crystal; symmetry; theory; remark; formation energy per atom [eV/atom]
NaLaHfZrO₆; I-4; r²SCAN; -; -3.55
TaWS₂Se₂; Pm; PBE+D3(BJ); -; -0.87
antiperovskite Sr₃PbO; -; PBEsol; -; -1.53
SrPbS₂O₆; Pm; LDA; doubtful: it includes the strain energy of another functional's geometry; -2.05
YSc₂Al₂N₅; C2/m; PBE; -; -1.44
InGa3AlPAs4; Cm; vdW-DF; doubtful: it includes the strain energy of another functional's geometry; -0.35
KLiTa₂O₆; R3; PBE; -; -2.65
Ba3GeO5; I4/mcm; PBEsol; -; -2.62
Cd₃HgSeS₃; Pm; r²SCAN; doubtful: it includes the strain energy of another functional's geometry; -0.63
1T-HfS2; P-3m1; PBE+D3(BJ); -; -1.70
NbSiC₂; P3m1; PET-OMat-S (machine-learned potential); -; 0.06
SnPbPBr; P2/m; PET-OMAD-S (machine-learned potential); -; -0.36
ordered In₀.₅Ga₀.₅Se; Pm; PET-OMat-S+D3(BJ) (machine-learned potential); -; -0.51
SnSi7; P-43m; PET-OMAD-S (machine-learned potential); -; 0.07
RbSn₃; P6₃/mmc; PET-MAD-S 1.6 (machine-learned potential); -; -0.19
Mo₂WO₉; Cmmm; r²SCAN+rVV10; -; -2.07